r²SCAN with HSE06 band edges predicts that the point defect N_i in rhombohedral ZnInGaO4 (space group R3m) (remark: a lower state may be missing; an unsure finite-size correction; a charge may not be stable; the host's gap may be too narrow) has an E(+2/+3) - E_VBM of 0.90 eV and an E_CBM - E(+2/+3) of 2.13 eV.
r²SCAN with HSE06 band edges gives the point defect Pd_i in hexagonal La2O3 (remark: a lower state may be missing; less sure for a partly filled d or f shell; r2SCAN misplaces the host's 4f levels; a charge may not be stable; the host's gap may be too narrow) an E(+2/+3) - E_VBM of 1.20 eV and an E_CBM - E(+2/+3) of 4.08 eV.